Relaxed structures from a DFT study of interstitial H in amorphous In-Ge oxide (In:Ge = 5:1)

They can include metastable forms and reference structures, such as a clean host or a free molecule. Learned potentials proposed many of the starting structures, and made any amorphous part.

A periodic cell (Ge10HIn50O95, charge +1), relaxed in r2SCAN:
156
Lattice="12.7206 0 0 0 12.7206 0 0 0 12.7206" pbc="T T T"
In 4.976 3.253 0.035
O 4.025 5.407 0.007
In 4.81 9.813 0.012
O 8.159 7.031 0.22
In 6.057 6.363 0.361
O 9.658 4.561 0.45
O 6.728 4.375 0.599
O 4.736 11.76 0.703
O 0.697 9.659 0.849
In 0.419 11.884 0.834
Ge 9.984 12.117 0.775
O 11.722 6.904 0.881
In 6.806 12.448 0.946
Ge 9.994 2.8 0.999
O 5.854 8.339 1.055
In 11.304 9.014 1.06
In 7.926 9.077 1.135
O 0.488 1.231 1.159
O 10.35 0.949 1.524
In 9.702 6.271 1.619
O 8.399 2.467 1.704
O 1.361 4.191 1.683
O 11.192 11.095 1.712
In 3.111 5.416 1.85
O 8.59 11.357 1.835
O 4.145 3.479 1.945
O 3.068 0.649 2.052
O 11.259 3.29 2.133
Ge 7.489 3.901 2.105
O 9.539 8.312 2.236
O 5.387 6.112 2.424
O 3.817 9.869 2.448
O 2.815 7.354 2.621
In 11.966 1.405 2.795
In 1.755 9.262 2.767
O 8.428 5.143 2.933
In 4.228 11.879 2.906
In 5.013 8.159 3.018
O 0.864 11.449 3.002
O 6.232 12.528 3.042
In 2.791 2.492 3.115
O 12.218 8.834 3.144
In 12.685 4.426 3.234
O 6.404 3.274 3.343
O 7.157 9.084 3.39
O 10.576 6.469 3.74
In 7.919 11.005 3.818
O 0.779 2.429 3.92
In 11.564 10.879 3.905
O 3.042 4.708 4
In 5.146 4.826 4.007
O 0.523 6.223 4.133
Ge 11.978 7.439 4.239
In 8.822 8.017 4.339
O 11.329 0.265 4.371
In 6.987 1.534 4.389
O 9.785 9.968 4.63
In 2.565 6.71 4.73
In 1.519 12.564 4.669
O 3.165 1.29 4.804
O 8.783 2.683 4.83
O 1.68 8.614 4.801
O 3.215 11.309 4.803
O 11.492 3.958 4.886
In 9.52 4.633 4.875
O 4.722 7.196 4.855
O 8.11 12.615 4.955
O 5.582 10.456 5.613
In 9.716 0.974 5.694
O 8.584 6.379 5.652
O 0.117 11.108 5.68
O 11.647 8.111 5.833
O 5.673 1.965 5.932
In 12.688 2.565 5.924
O 5.722 4.829 5.978
Ge 4.004 10.908 6.288
O 8.079 9.046 6.383
O 1.092 0.82 6.474
In 0.658 9.249 6.465
O 3.008 6.194 6.736
In 5.059 6.698 6.845
In 3.333 1.478 6.874
In 10.117 9.621 6.945
Ge 6.631 9.822 6.909
Ge 5.866 3.357 6.958
O 10.122 11.749 6.953
O 11.193 1.654 7.052
O 2.895 9.737 7.093
O 8.284 1.317 7.284
In 12.127 12.402 7.274
O 0.403 3.996 7.389
O 10.014 4.629 7.376
O 4.136 12.216 7.473
O 5.456 8.744 7.625
O 4.343 3.144 7.828
In 8.656 6.424 7.772
O 7.18 3.795 8.018
O 6.86 11.112 8.046
O 11.975 9.86 8.059
Ge 11.611 4.49 8.174
In 1.703 5.638 8.175
O 1.231 7.947 8.181
O 6.552 6.456 8.321
O 9.948 7.968 8.334
In 9.09 2.792 8.439
In 8.611 12.354 8.406
O 2.345 1.686 8.724
O 12.371 5.965 8.727
Ge 2.667 8.877 8.652
O 3.728 7.617 9.242
In 11.884 7.935 9.175
In 5.282 12.026 9.35
O 12.513 12.442 9.357
O 11.017 3.471 9.491
O 9.534 10.817 9.546
In 5.851 8.126 9.644
O 9.575 1.054 9.729
O 2.326 10.105 9.825
In 3.487 2.981 9.874
O 2.639 4.933 9.853
In 6.712 4.853 9.905
O 8.668 5.883 9.945
In 1.746 0.222 10.097
O 7.12 12.571 10.134
O 7.612 8.863 10.322
H 3.979 10.102 10.296
In 11.431 10.875 10.254
O 8.228 3.384 10.411
O 4.968 10.135 10.385
O 3.868 0.27 10.511
In 11.382 1.304 10.664
O 5.315 3.512 10.68
O 12.308 9.152 10.867
O 0.583 1.77 11.034
O 5.668 6.502 10.974
O 11.003 6.623 10.992
In 8.117 10.768 11.046
In 10.007 4.487 11.104
In 3.33 6.486 11.126
In 9.074 7.641 11.099
In 7.914 1.527 11.252
O 1.178 7.012 11.584
In 1.536 9.289 11.686
O 10.162 2.39 12.014
O 12.366 4.512 11.98
O 1.827 11.789 12.002
O 3.028 2.46 12.077
Ge 12.4 6.248 12.08
O 3.401 8.476 12.071
O 11.314 12.108 12.072
O 9.665 9.403 12.329
O 8.662 12.525 12.332
In 3.433 0.43 12.64
O 6.257 1.458 12.625
In 0.971 2.967 12.692
O 6.859 10.49 12.668

A periodic cell (Ge10HIn50O95, charge +1), relaxed in HSE06:
156
Lattice="12.7206 0 0 0 12.7206 0 0 0 12.7206" pbc="T T T"
In 4.971 3.241 0.028
O 4.022 5.425 0.007
O 8.142 7.028 0.239
O 9.663 4.57 0.449
In 6.042 6.363 0.359
O 6.708 4.377 0.604
O 4.725 11.723 0.693
O 0.695 9.659 0.845
In 0.416 11.88 0.847
Ge 9.98 12.126 0.78
O 11.698 6.92 0.858
In 6.793 12.431 0.935
Ge 9.988 2.812 1.006
O 5.843 8.342 1.058
In 11.293 9.018 1.076
In 7.919 9.068 1.144
O 0.494 1.223 1.173
O 10.348 0.958 1.518
In 9.7 6.275 1.619
O 8.404 2.496 1.724
O 1.343 4.224 1.664
O 11.195 11.102 1.707
In 3.112 5.396 1.848
O 8.597 11.358 1.822
O 4.109 3.455 1.91
O 3.105 0.637 2.073
O 11.267 3.289 2.121
Ge 7.48 3.922 2.103
O 9.531 8.306 2.239
O 5.392 6.111 2.42
O 3.802 9.856 2.505
O 2.816 7.338 2.623
In 11.966 1.416 2.79
In 1.754 9.246 2.77
O 8.431 5.152 2.925
In 4.244 11.852 2.904
In 4.99 8.145 3.007
O 0.865 11.451 3.018
O 6.233 12.517 3.019
In 2.817 2.476 3.138
O 12.233 8.833 3.138
In 12.692 4.426 3.226
O 6.392 3.304 3.338
O 7.175 9.105 3.386
O 10.588 6.477 3.726
In 7.949 11.017 3.799
O 0.784 2.45 3.909
In 11.585 10.895 3.905
O 3.073 4.71 3.986
In 5.162 4.868 4.029
O 0.526 6.221 4.124
Ge 11.987 7.438 4.227
In 8.825 8.037 4.334
O 11.337 0.274 4.358
In 7.011 1.564 4.364
O 9.811 9.978 4.61
In 2.566 6.701 4.723
In 1.524 12.561 4.684
O 3.133 1.319 4.845
O 8.791 2.705 4.842
O 4.732 7.171 4.848
O 1.693 8.608 4.805
O 3.231 11.349 4.829
O 11.493 3.967 4.869
In 9.528 4.647 4.864
O 8.145 12.652 4.885
O 8.608 6.399 5.641
O 5.572 10.466 5.647
In 9.719 0.987 5.691
O 0.123 11.115 5.693
O 11.665 8.12 5.81
O 5.717 1.968 5.906
In 12.685 2.579 5.91
O 5.705 4.821 6
Ge 4.005 10.928 6.311
O 8.091 9.101 6.352
O 1.081 0.832 6.475
In 0.664 9.25 6.457
O 3.004 6.188 6.728
In 5.053 6.692 6.848
In 3.291 1.464 6.908
In 10.132 9.625 6.917
Ge 6.639 9.832 6.913
O 11.204 1.651 7.02
Ge 5.863 3.336 6.952
O 10.13 11.745 6.968
O 2.912 9.754 7.12
O 8.32 1.304 7.296
In 12.125 12.42 7.276
O 0.377 4.007 7.382
O 10.003 4.637 7.377
O 4.141 12.231 7.493
O 5.5 8.716 7.618
O 4.349 3.091 7.82
In 8.661 6.423 7.767
O 7.158 3.76 8.033
O 11.973 9.838 8.041
O 6.863 11.11 8.057
Ge 11.594 4.501 8.173
In 1.687 5.648 8.159
O 1.24 7.948 8.165
O 6.563 6.434 8.31
O 9.947 7.966 8.286
In 8.62 12.347 8.419
In 9.076 2.791 8.453
O 12.363 5.977 8.706
Ge 2.669 8.867 8.659
O 2.34 1.702 8.762
In 11.865 7.938 9.149
O 3.744 7.617 9.233
In 5.281 12.021 9.373
O 12.522 12.437 9.356
O 10.99 3.492 9.483
In 5.876 8.107 9.63
O 9.549 10.836 9.576
O 9.572 1.059 9.74
O 2.646 4.959 9.824
In 3.481 3.013 9.868
In 6.714 4.845 9.902
O 2.325 10.056 9.859
O 8.66 5.877 9.953
In 1.728 0.265 10.14
O 7.122 12.554 10.141
In 11.452 10.873 10.242
O 7.623 8.848 10.334
H 3.98 10.076 10.291
O 8.214 3.369 10.416
O 4.966 10.114 10.371
O 3.853 0.225 10.526
In 11.352 1.274 10.712
O 5.293 3.537 10.684
O 12.305 9.144 10.833
O 5.676 6.501 10.97
O 10.99 6.614 10.984
O 0.535 1.782 11.056
In 9.991 4.478 11.105
In 3.337 6.489 11.12
In 9.061 7.619 11.131
In 8.136 10.752 11.058
In 7.909 1.51 11.251
O 1.167 7.001 11.591
In 1.517 9.236 11.692
O 10.143 2.398 12.026
O 12.368 4.515 11.985
O 1.805 11.833 12.019
O 3.018 2.439 12.063
Ge 12.383 6.246 12.073
O 3.398 8.469 12.073
O 11.3 12.102 12.071
O 9.657 9.376 12.347
O 8.659 12.521 12.337
O 6.264 1.45 12.625
In 3.427 0.414 12.654
In 0.968 2.965 12.705
In 4.83 9.796 12.688
O 6.869 10.478 12.666

A periodic cell (Ge10HIn50O95, charge -1), relaxed in r2SCAN:
156
Lattice="12.7206 0 0 0 12.7206 0 0 0 12.7206" pbc="T T T"
O 3.992 5.41 0.064
In 5.044 3.146 0.235
O 9.633 4.559 0.346
O 8.132 6.994 0.251
In 6.001 6.35 0.452
O 4.647 11.62 0.576
Ge 9.986 12.106 0.669
O 11.751 6.867 0.802
O 0.703 9.661 0.785
In 0.421 11.872 0.843
Ge 9.982 2.803 0.891
O 6.695 4.392 0.858
In 6.785 12.293 0.866
In 11.333 8.979 1.005
O 0.515 1.211 1.145
O 5.833 8.355 1.066
In 7.963 9.028 1.166
O 10.393 0.961 1.374
In 9.755 6.227 1.6
O 11.231 11.102 1.597
O 8.465 2.463 1.732
O 8.673 11.324 1.72
O 11.339 3.316 1.903
O 1.368 4.039 1.85
In 3.051 5.416 1.892
O 3.157 0.627 2.041
O 4.189 3.484 2.084
Ge 7.572 3.844 2.284
O 9.596 8.224 2.271
O 5.202 6.212 2.544
O 2.302 7.179 2.633
O 3.712 9.729 2.568
In 1.681 9.213 2.71
In 11.915 1.484 2.756
O 6.226 11.803 2.794
In 4.196 11.746 2.869
O 8.586 5.097 2.985
O 0.87 11.398 2.995
In 2.728 2.453 3.116
In 12.512 4.662 3.129
In 5.178 8.287 3.128
O 12.201 8.797 3.05
O 7.244 8.983 3.419
O 11 6.239 3.499
O 6.518 3.272 3.552
In 7.936 11.034 3.721
In 11.566 10.856 3.843
In 5.086 4.676 3.936
O 0.828 1.961 3.981
O 3.022 4.662 4.065
O 11.288 0.228 4.263
Ge 12.23 7.457 4.296
In 9.024 8.134 4.412
H 5.453 0.792 4.482
O 9.73 10.113 4.472
O 11.492 3.61 4.633
O 0.507 5.99 4.608
In 1.477 12.621 4.659
O 3.199 1.327 4.841
In 2.528 6.665 4.753
O 1.259 8.431 4.794
O 3.139 11.314 4.795
O 8.122 12.669 4.845
In 9.647 4.617 4.906
O 8.755 2.744 5.007
O 4.465 7.587 4.951
In 6.879 1.628 5.057
O 5.544 10.455 5.535
In 9.748 0.94 5.563
O 8.813 6.431 5.595
O 11.423 8.164 5.708
O 0.08 11.122 5.676
In 0.041 2.529 5.905
O 5.699 5.101 5.879
Ge 3.948 10.831 6.242
O 8.093 9.082 6.412
In 0.478 9.252 6.52
O 1.134 0.784 6.596
O 5.405 2.348 6.62
O 3.001 6.142 6.749
In 3.432 1.395 6.849
Ge 6.604 9.865 6.837
In 4.958 6.879 6.863
O 10.079 11.767 6.945
O 11.164 1.658 6.979
O 2.807 9.667 7.007
O 8.138 1.346 7.165
Ge 5.921 3.917 7.163
In 12.091 12.412 7.244
O 10.195 4.637 7.267
O 0.474 3.945 7.379
In 9.927 9.68 7.367
O 4.099 12.116 7.465
O 5.382 8.889 7.616
O 7.584 4.208 7.678
In 8.624 6.326 7.729
O 6.856 11.162 7.951
O 11.911 9.855 8.139
Ge 11.705 4.459 8.17
In 1.777 5.655 8.249
O 1.179 7.957 8.174
In 9.129 2.798 8.255
O 6.561 6.634 8.266
In 8.53 12.422 8.34
O 9.974 7.832 8.409
O 4.933 4.352 8.532
Ge 2.625 8.924 8.645
O 2.693 1.927 8.686
O 12.455 5.908 8.778
O 3.673 7.632 9.199
In 11.917 7.863 9.265
O 12.544 12.493 9.307
O 9.536 10.8 9.424
In 5.193 11.842 9.376
O 11.006 3.464 9.457
O 9.586 1.068 9.578
In 5.86 8.189 9.633
O 2.144 10.181 9.712
In 6.593 4.918 9.904
In 1.778 0.356 9.996
In 3.664 3.168 10.012
O 2.558 4.949 10.009
O 8.575 5.853 9.973
O 7.066 12.557 10.067
O 8.112 3.31 10.188
O 7.743 8.808 10.18
In 11.455 10.898 10.203
O 5.179 10.044 10.376
O 3.827 0.233 10.479
In 11.368 1.319 10.602
O 0.588 1.837 10.942
O 10.982 6.522 10.95
O 12.246 9.166 10.901
In 8.056 10.725 10.925
O 5.453 3.474 10.966
In 9.856 4.449 10.995
O 5.627 6.566 11.018
In 9.075 7.591 11.125
In 7.854 1.506 11.175
In 3.307 6.546 11.178
O 1.115 7.049 11.431
In 1.538 9.408 11.61
O 10.039 2.382 11.891
O 1.739 11.82 11.934
O 12.481 4.476 12.003
Ge 12.418 6.203 12.014
O 11.297 12.149 11.952
O 3.317 8.468 12.091
O 3.062 2.435 12.151
O 8.662 12.482 12.199
O 9.681 9.318 12.337
In 4.883 9.741 12.479
In 3.389 0.353 12.611
O 6.932 10.387 12.612
O 6.301 1.38 12.677
In 0.997 2.928 12.709

A periodic cell (Ge10HIn50O95, charge -1), relaxed in HSE06:
156
Lattice="12.7206 0 0 0 12.7206 0 0 0 12.7206" pbc="T T T"
In 1.011 2.912 0.006
O 3.964 5.462 0.073
In 5.056 3.12 0.249
O 9.673 4.564 0.349
O 8.124 6.986 0.27
In 5.978 6.357 0.447
O 4.644 11.611 0.565
Ge 9.981 12.108 0.661
O 6.69 4.406 0.843
O 11.739 6.898 0.762
O 0.711 9.667 0.783
Ge 9.991 2.807 0.9
In 0.422 11.858 0.856
In 6.784 12.281 0.856
In 11.328 8.983 1.022
O 0.501 1.194 1.14
O 5.826 8.36 1.062
In 7.966 9.006 1.18
O 10.382 0.961 1.362
In 9.778 6.232 1.602
O 11.231 11.107 1.581
O 8.466 2.492 1.72
O 8.674 11.347 1.712
O 11.336 3.286 1.932
O 1.379 4.01 1.88
In 3.047 5.406 1.9
O 3.163 0.622 2.052
O 4.177 3.48 2.066
Ge 7.58 3.878 2.259
O 9.596 8.209 2.291
O 5.223 6.225 2.534
O 2.332 7.185 2.633
O 3.71 9.736 2.623
In 11.91 1.447 2.749
In 1.688 9.202 2.706
O 6.228 11.8 2.777
In 4.205 11.748 2.866
O 8.613 5.098 2.973
O 12.229 8.797 3.032
O 0.854 11.416 3.017
In 2.735 2.456 3.128
In 5.189 8.29 3.125
In 12.52 4.622 3.151
O 11.061 6.219 3.433
O 7.25 8.996 3.417
O 6.524 3.338 3.528
In 7.947 11.053 3.7
In 11.57 10.868 3.846
In 5.104 4.727 3.942
O 0.804 1.96 3.98
O 3.056 4.684 4.054
Ge 12.248 7.434 4.247
O 11.239 0.229 4.256
H 5.42 0.889 4.325
In 9.047 8.164 4.434
O 9.73 10.137 4.409
O 0.538 5.991 4.574
O 11.484 3.645 4.676
In 1.474 12.637 4.68
In 2.541 6.677 4.75
O 1.264 8.43 4.793
O 3.162 11.383 4.812
O 3.151 1.391 4.885
In 9.621 4.597 4.906
O 4.499 7.543 4.938
O 8.073 12.659 4.878
In 6.856 1.64 4.96
O 8.733 2.725 4.983
In 9.708 0.929 5.577
O 8.832 6.432 5.585
O 11.41 8.134 5.632
O 5.534 10.466 5.566
O 0.062 11.116 5.689
In 0.018 2.519 5.91
O 5.7 5.081 5.897
Ge 3.946 10.862 6.254
O 8.109 9.124 6.41
In 0.409 9.226 6.493
O 1.103 0.782 6.599
O 5.449 2.327 6.592
O 3.009 6.151 6.749
Ge 6.606 9.874 6.842
In 3.463 1.414 6.865
In 4.97 6.865 6.858
O 11.147 1.64 6.962
O 2.831 9.693 7.013
O 10.063 11.753 6.984
O 8.172 1.353 7.193
Ge 5.961 3.886 7.156
In 12.071 12.414 7.242
O 10.193 4.635 7.282
O 0.455 3.934 7.387
In 9.858 9.695 7.494
O 4.122 12.139 7.474
O 5.425 8.854 7.611
O 7.616 4.197 7.658
In 8.622 6.298 7.724
O 6.868 11.149 7.972
O 1.172 7.972 8.136
O 11.873 9.812 8.136
Ge 11.698 4.465 8.178
In 1.768 5.662 8.225
In 9.139 2.796 8.28
O 6.563 6.603 8.268
O 9.96 7.8 8.408
In 8.524 12.437 8.359
O 4.984 4.279 8.537
Ge 2.61 8.927 8.625
O 2.726 1.923 8.702
O 12.46 5.919 8.75
O 3.67 7.659 9.194
In 11.905 7.856 9.26
O 12.545 12.479 9.303
In 5.188 11.841 9.389
O 10.993 3.487 9.47
O 9.528 10.804 9.457
O 9.595 1.067 9.601
In 5.876 8.176 9.623
O 2.135 10.157 9.718
In 6.579 4.914 9.918
In 1.766 0.371 10.009
In 3.658 3.192 10.02
O 2.588 4.981 9.968
O 8.552 5.838 10.004
O 7.06 12.554 10.069
O 8.089 3.289 10.193
O 7.759 8.786 10.19
In 11.459 10.902 10.206
O 5.245 10.045 10.379
O 3.799 0.186 10.486
In 11.362 1.304 10.636
O 10.982 6.496 10.936
O 12.239 9.168 10.876
In 8.017 10.709 10.92
O 0.571 1.834 10.951
O 5.417 3.514 10.999
In 9.818 4.438 11
O 5.62 6.573 11.013
In 7.869 1.486 11.18
In 3.301 6.568 11.17
In 9.071 7.57 11.158
O 1.109 7.061 11.412
In 1.523 9.391 11.604
O 10.039 2.39 11.901
O 1.719 11.837 11.945
O 11.282 12.147 11.942
O 12.555 4.494 12.042
Ge 12.419 6.208 12.002
O 3.061 2.41 12.149
O 3.318 8.494 12.07
O 8.659 12.462 12.186
O 9.682 9.281 12.366
In 4.895 9.738 12.466
In 3.37 0.332 12.617
O 6.944 10.375 12.629
O 6.322 1.373 12.676

A periodic cell (Ge10HIn50O95, charge -1), relaxed in r2SCAN:
156
Lattice="12.7206 0 0 0 12.7206 0 0 0 12.7206" pbc="T T T"
In 4.955 3.247 0.001
O 6.974 10.471 0.082
In 6.053 6.345 0.335
O 8.172 6.976 0.266
O 9.646 4.53 0.443
O 6.715 4.352 0.571
O 4.767 11.731 0.693
O 0.682 9.639 0.85
Ge 9.951 12.118 0.756
O 11.748 6.866 0.875
In 0.382 11.899 0.874
Ge 10.003 2.768 0.973
O 5.829 8.324 0.99
In 6.833 12.46 0.952
In 11.335 8.972 1.083
O 0.466 1.241 1.221
In 7.962 9.002 1.17
O 10.362 0.952 1.496
O 8.381 2.428 1.629
In 9.745 6.202 1.647
O 11.173 11.077 1.713
O 1.353 4.098 1.785
In 3.092 5.381 1.837
O 4.132 3.475 1.908
O 8.623 11.443 1.887
O 3.088 0.669 2.031
Ge 7.487 3.863 2.067
O 11.185 3.295 2.189
O 5.425 6.1 2.395
O 9.518 8.189 2.374
O 3.799 9.856 2.481
O 2.821 7.324 2.584
In 1.762 9.252 2.728
In 11.911 1.422 2.84
O 8.423 5.086 2.933
In 4.988 8.149 2.947
In 4.233 11.868 2.851
O 0.848 11.453 2.996
O 6.232 12.545 3.042
In 2.743 2.517 3.095
O 12.218 8.771 3.12
O 6.396 3.234 3.302
In 12.601 4.444 3.286
O 7.119 9.131 3.351
O 10.839 6.174 3.586
In 7.895 11.045 3.809
In 11.559 10.859 3.88
O 0.746 2.341 3.981
O 3.097 4.699 3.994
In 5.183 4.819 3.98
O 0.61 6.162 4.233
Ge 12.034 7.362 4.211
O 11.252 0.225 4.357
In 6.972 1.526 4.405
In 8.716 8.062 4.371
O 9.769 9.98 4.621
In 1.493 12.619 4.647
In 2.623 6.707 4.718
O 1.686 8.591 4.74
O 3.217 11.406 4.721
O 3.125 1.373 4.82
O 8.784 2.649 4.806
In 9.544 4.59 4.846
O 4.78 7.171 4.806
O 11.484 3.85 4.955
O 8.057 12.598 5.025
O 8.704 6.386 5.615
O 5.535 10.443 5.577
O 0.101 11.089 5.628
In 9.713 0.948 5.713
O 11.658 8.069 5.772
O 5.665 1.967 5.941
O 5.798 4.812 5.948
In 12.719 2.527 6.018
Ge 3.959 10.968 6.218
O 8.048 9.018 6.32
In 0.709 9.239 6.435
O 1.093 0.749 6.525
O 3.072 6.181 6.714
In 5.11 6.67 6.813
In 3.318 1.491 6.887
In 10.115 9.611 6.867
Ge 6.593 9.796 6.853
Ge 5.856 3.355 6.967
O 2.786 9.845 6.958
O 10.064 11.729 6.969
O 11.204 1.579 7.084
O 8.292 1.343 7.28
In 12.106 12.293 7.297
O 0.44 4.034 7.408
O 10.035 4.641 7.4
O 4.166 12.277 7.383
O 5.49 8.652 7.557
O 4.309 3.192 7.806
In 8.698 6.442 7.795
O 7.164 3.755 8.044
O 11.957 9.919 7.959
O 6.859 11.047 8.012
Ge 11.656 4.54 8.178
In 1.758 5.869 8.213
O 10.03 7.969 8.241
O 1.336 8.093 8.213
O 6.592 6.42 8.305
In 9.108 2.802 8.448
In 8.556 12.365 8.407
O 12.396 6.046 8.694
Ge 2.825 9.245 8.727
O 2.373 1.616 8.769
H 4.11 10.17 8.841
In 11.976 8.047 9.101
O 3.683 7.758 9.31
In 5.164 11.822 9.341
O 12.411 12.412 9.394
O 11.069 3.489 9.483
In 5.869 8.147 9.637
O 9.397 10.855 9.629
O 9.558 1.072 9.727
O 2.644 5.003 9.844
O 1.853 10.322 9.753
In 3.42 3.029 9.856
In 6.718 4.852 9.906
O 8.698 5.839 9.941
O 7.012 12.609 10.036
In 1.73 0.042 10.077
O 7.783 8.677 10.202
In 11.275 10.883 10.348
O 8.219 3.357 10.44
O 3.82 0.099 10.539
In 11.41 1.322 10.595
O 5.283 3.516 10.648
O 5.572 10.108 10.555
O 12.176 9.142 10.887
In 7.753 10.668 10.895
O 5.674 6.499 10.957
O 11.014 6.507 11.004
O 0.62 1.677 11.05
In 10.011 4.457 11.1
In 3.312 6.59 11.123
In 7.835 1.477 11.198
In 9.163 7.578 11.175
O 1.157 7.066 11.549
In 1.478 9.397 11.641
O 10.291 2.422 11.997
O 12.479 4.495 12.013
O 3.342 8.587 12.024
O 3.028 2.447 12.055
Ge 12.434 6.23 12.072
O 1.803 11.773 12.091
O 11.283 12.111 12.105
O 8.615 12.544 12.319
O 9.712 9.281 12.462
In 3.45 0.403 12.623
O 6.19 1.435 12.601
In 4.887 9.828 12.575
In 0.982 2.905 12.707
O 3.986 5.445 12.704

A periodic cell (Ge10HIn50O95, charge -1), relaxed in HSE06:
156
Lattice="12.7206 0 0 0 12.7206 0 0 0 12.7206" pbc="T T T"
In 0.993 2.886 0.006
In 4.953 3.233 0.001
O 6.989 10.457 0.059
In 6.041 6.348 0.334
O 8.161 6.977 0.274
O 9.653 4.535 0.451
O 6.699 4.357 0.574
O 4.761 11.696 0.685
O 0.677 9.637 0.842
Ge 9.944 12.133 0.767
O 11.742 6.878 0.868
In 0.378 11.893 0.891
In 6.822 12.438 0.935
Ge 10.008 2.778 0.981
O 5.825 8.329 0.991
In 11.332 8.971 1.108
O 0.467 1.229 1.236
In 7.965 8.996 1.167
O 10.358 0.962 1.501
O 8.389 2.453 1.632
In 9.751 6.207 1.645
O 11.175 11.083 1.717
O 1.37 4.066 1.821
In 3.092 5.364 1.84
O 4.123 3.466 1.894
O 8.628 11.424 1.869
O 3.124 0.667 2.042
Ge 7.492 3.882 2.058
O 11.195 3.291 2.19
O 5.447 6.106 2.399
O 9.508 8.177 2.383
O 3.792 9.85 2.53
O 2.83 7.311 2.576
In 1.767 9.235 2.717
In 11.909 1.424 2.841
O 8.434 5.09 2.925
In 4.975 8.137 2.937
In 4.246 11.853 2.85
O 0.853 11.464 3.003
O 6.239 12.533 3.016
In 2.749 2.515 3.102
O 12.234 8.767 3.115
O 6.408 3.256 3.296
In 12.604 4.435 3.294
O 7.135 9.153 3.345
O 10.868 6.163 3.562
In 7.916 11.057 3.788
In 11.574 10.877 3.877
O 0.732 2.324 3.994
O 3.127 4.708 3.986
In 5.199 4.834 3.981
O 0.627 6.161 4.207
Ge 12.049 7.352 4.192
O 11.234 0.228 4.34
In 6.998 1.551 4.386
In 8.704 8.08 4.368
O 9.794 9.981 4.608
In 2.632 6.701 4.71
O 1.712 8.587 4.725
O 3.238 11.463 4.739
In 1.497 12.636 4.654
O 8.797 2.666 4.822
In 9.553 4.601 4.829
O 4.785 7.166 4.801
O 3.092 1.419 4.852
O 11.489 3.869 4.961
O 8.082 12.625 4.971
O 8.73 6.401 5.604
O 5.52 10.452 5.614
O 0.11 11.111 5.617
In 9.716 0.951 5.715
O 11.691 8.064 5.745
O 5.703 1.969 5.915
In 12.707 2.532 6.024
O 5.776 4.803 5.955
Ge 3.954 10.992 6.235
O 8.047 9.061 6.291
In 0.726 9.253 6.395
O 1.087 0.754 6.538
O 3.069 6.188 6.712
In 5.108 6.664 6.804
In 10.124 9.617 6.824
In 3.27 1.481 6.916
Ge 6.592 9.801 6.861
Ge 5.842 3.338 6.956
O 2.777 9.875 6.963
O 10.06 11.722 6.983
O 11.216 1.553 7.065
O 8.321 1.334 7.292
In 12.104 12.283 7.304
O 0.407 4.038 7.418
O 10.022 4.648 7.428
O 4.164 12.295 7.399
O 5.522 8.627 7.557
O 4.301 3.151 7.793
In 8.706 6.447 7.795
O 11.972 9.918 7.888
O 6.864 11.041 8.024
O 7.128 3.721 8.059
Ge 11.64 4.555 8.199
In 1.747 5.886 8.203
O 10.035 7.98 8.193
O 1.346 8.098 8.181
O 6.601 6.401 8.287
In 8.563 12.363 8.416
In 9.081 2.808 8.462
O 12.388 6.064 8.693
Ge 2.825 9.242 8.723
O 2.374 1.623 8.813
H 4.127 10.16 8.803
In 11.984 8.082 9.029
O 3.685 7.769 9.318
In 5.153 11.814 9.351
O 12.401 12.395 9.408
O 11.049 3.503 9.495
In 5.881 8.125 9.628
O 9.549 1.083 9.738
O 9.394 10.877 9.662
O 2.649 5.029 9.821
O 1.874 10.289 9.778
In 3.413 3.06 9.853
In 6.707 4.848 9.898
O 8.681 5.832 9.941
O 7.004 12.594 10.039
In 1.71 0.066 10.115
O 7.794 8.653 10.204
O 8.194 3.341 10.447
In 11.257 10.893 10.392
O 5.576 10.083 10.539
O 3.798 0.045 10.556
In 11.392 1.331 10.604
O 5.257 3.541 10.657
O 12.165 9.138 10.823
In 7.731 10.643 10.868
O 10.984 6.448 11.039
O 5.677 6.497 10.954
O 0.588 1.674 11.071
In 9.968 4.449 11.106
In 3.302 6.599 11.125
In 7.816 1.459 11.197
In 9.162 7.559 11.195
O 1.14 7.073 11.549
In 1.458 9.363 11.636
O 10.304 2.443 12.009
O 3.333 8.589 12.031
O 3.028 2.422 12.055
O 12.552 4.5 12.053
Ge 12.427 6.222 12.077
O 1.779 11.793 12.106
O 11.261 12.112 12.123
O 8.604 12.573 12.347
O 9.73 9.243 12.478
In 4.897 9.81 12.548
In 3.446 0.38 12.632
O 6.182 1.425 12.598
O 3.975 5.47 12.711
